Formula  Space group  Case  Functional  Result  expt.
Ga11ZrO18  Cm  -  DFT-r2SCAN  atomic volume 11.0 A^3/atom  -
orthorhombic BMoRe₂  Cmcm  compare: mixture  DFT-PBEsol  volume V from the PBE functional revised for solids (PBEsol) 12.40 A^3/atom; E_form at the PBEsol level -0.284 eV per atom  -
monoclinic H₂MgO₄Sn  C2/m  -  DFT-HSE06  theoretical direct gap Eg^dir 5.09 eV  -
orthorhombic Ge₂NbZr₂ (1 1 0)  Immm  -  DFT-r2SCAN  WF 3.82 eV  -
AlPO4  I41/a  -  DFT-HSE06  theoretical direct gap Eg^dir 7.57 eV  -
triclinic C₈Sc₃Zr₆  P1  Heᵢ defect  DFT-r2SCAN  binding energy Eb of one inserted He atom -0.74 eV; change in cell volume induced by one extra helium atom 3.2 Å3; net spin moment change of the simulation cell after inserting one helium atom -0.77 Bohr magnetons  -
tetragonal O₆Rb₂SrTi₂  I4/mmm  -  DFT-r2SCAN  formation energy per atom -2.94 eV per atom  -
orthorhombic Ba₂BiInSe₅  Pnma  -  DFT-HSE06  theoretical band-gap energy 2.36 eV  Ba2BiInSe5 (Cmc21): optical gap 1.4 eV (powder, 298 K, diffuse reflectance)
FrLiAl4Sb2Te4  I-4m2  -  r2SCAN+D4  formation energy per atom -0.65 eV per atom  -
LaSc7In8F48  R-3  -  r2SCAN0  theoretical band-gap energy 8.97 eV  -
monoclinic HfRb₂Te₃  P2₁/c  -  r2SCAN+rVV10  atomic volume 37.9 A^3/atom  -
trigonal BaMgO₂  P3₁21  -  r2SCAN+U  theoretical direct gap Eg^dir 3.88 eV  -